Calculated properties

1. SrMgPd (Pnma), (100) face, 15.0 Å film: r2SCAN work function 3.58 eV
2. TiMnSb (Pnma), (001) surface, 11.7 Å film: r2SCAN+rVV10 (remark: doubtful: the run may have ended in a false, metastable or unconverged electronic or spin state) surface energy per unit area 1.75 J m⁻²
3. UIrSi3 (I4mm), (100) surface, 8.2 Å film: r2SCAN work function 4.19 eV
4. WTi3Mo2C6 (C2/m), (100) face, 9.2 Å film: r2SCAN+SOC work function 3.93 eV
5. Ca2RhAl3 (R-3m), Sr_{Ca}, 1 in 8: BEEF-vdW density of states N(E) averaged over approximately EF ± 0.4 eV 0.517 states/eV per atom
6. TiSiO4 (F-43m), neutral Si vacancy, 24-atom cell: r2SCAN average displacement of first-nearest-neighbor atoms away from the defect site -0.056 Å, largest host-atom relaxation distance 0.056 Å
7. PtPd6Au (P4/mmm), V_{Pd}[0] (next to 2 Au, 8 Pd and 2 Pt), 32-atom cell, from the pure elements: r2SCAN formation energy E_f 1.10 eV
8. La3CuN3 (P4/mmm), V_{N}[0] (next to 1 Cu), 28-atom cell, from the pure elements: optPBE-vdW (remark: doubtful: it includes the strain energy of another functional's geometry) formation energy E_f 2.91 eV